Calculated properties

HSE gives Cu₂Ca₂SrBaN₂ (No. 38) a computed E_g of 0.00 eV.
HSE gives the (11-20) Sn₂CuNi surface (No. 164) (8.0 Å film) a computed E_g of 0.00 eV.
HSE gives a (001) thin film of InRh₂Ta₂ (about 8 Å thick (on the ordered crystal's own axes)) a computed E_g of 0.00 eV.
GGA-PBEsol predicts that Rh₃Fe₅ (No. 229) has a computed E_g of 0.00 eV.
HSE predicts that TiZnCu₂S₄ (No. 31) has a computed E_g of 1.99 eV.
HSE06+D3 gives HfSeHI (No. 160) a computed E_g of 2.52 eV.
SCAN+rVV10 gives the (111) surface of Rh6Al2B (Fm-3m) (18.0 Å film) a computed E_g of 0.00 eV.
GAM gives the (1 0 0) ordered SrSe₀.₈Te₀.₂ surface (No. 87) (19.9 Å film) a computed E_g of 2.02 eV.
HSEsol+SOC gives the (0 1 0) Pt₂GeSi₂ surface (No. 11) (7.2 Å film) a computed E_g of 0.00 eV.
HSE gives Al₄PtIr₃ (No. 47) a computed E_g of 0.00 eV.
HSE predicts that the (10-10) SnPd₂ surface (No. 189) (19.2 Å film) has a computed E_g of 0.00 eV. When bulk SnPd2 (C37, Pnma) is measured, the band gap is 0 eV (a metal, no gap).
GGA-PBEsol gives TiCo2NiSi2 (P21/m) a computed E_g of 0.00 eV.
HSEsol predicts that the (0 1 0) VSrO₃ surface (No. 11) (4.0 Å film) has a computed E_g of 3.23 eV.
GGA-PBEsol gives TbNi2B2C (I4/mmm) a computed E_g of 0.00 eV.
r2SCAN+rVV10 predicts that the (0 0 1) Fe₄ZrSi₂ surface (No. 136) (9.2 Å film) has a computed E_g of 0.00 eV.
HISS gives the (110) surface of Ti5Ni3 (P4/mmm) (4.2 Å film) a computed E_g of 0.00 eV.
HSE gives the (1 0 0) ordered W₀.₇₅Mo₀.₂₅ surface (No. 139) (11.1 Å film) a computed E_g of 0.00 eV.
vdW-DF-cx predicts that the (11-20) surface of V3AgS6 (R-3) (10.9 Å film) has a computed E_g of 0.00 eV.
HSE predicts that the (1 0 0) Ta₂HfN surface (No. 129) (8.1 Å film) has a computed E_g of 0.00 eV.
HSE gives Ga8Sn (I4/mmm) a computed E_g of 0.00 eV.
HSE predicts that the (0 0 1) MoSi₂ surface (No. 62) (8.4 Å film) has a computed E_g of 0.00 eV.
HSE predicts that ZnZr₂N (No. 63) has a computed E_g of 0.00 eV.
HSE12 gives the (1 0 0) AuPd₈Fe₂ surface (No. 12) (13.2 Å film) a computed E_g of 0.00 eV.
vdW-DF3-opt1 gives an atomically thin sheet of As₃Se₄ (No. 166) (1 layer) a computed E_g of 0.00 eV.
PBEsol+D3(BJ) predicts that ordered Sn₀.₅Ge₀.₅ (No. 4) (remark: doubtful: the gap is so narrow that the bands may be crossed or inverted) has a computed E_g of 0.03 eV.
HISS predicts that the (1 1 0) Mn₂NbHf surface (No. 225) (6.5 Å film) has a computed E_g of 0.00 eV.
HSE gives the (1 0 1) ordered CoGe₀.₂Si₀.₈ surface (No. 83) (9.7 Å film) a computed E_g of 0.00 eV.
HSE gives the (0 1 0) CuIrLaCa surface (No. 38) (10.1 Å film) a computed E_g of 0.00 eV.
HSE predicts that GaAl₃In₆P₂As₈ (No. 5) has a computed E_g of 1.25 eV.
HSE gives Y4NiRu3Ga (Cm) a computed E_g of 0.00 eV.
HSE predicts that the (1 1 0) Bi₂Pt₂HfMg surface (No. 122) (9.1 Å film) (remark: doubtful) has a computed E_g of 0.21 eV.
HSE gives the (0 1 0) Pd₂Sr₃As₃ surface (No. 63) (11.2 Å film) a computed E_g of 0.00 eV.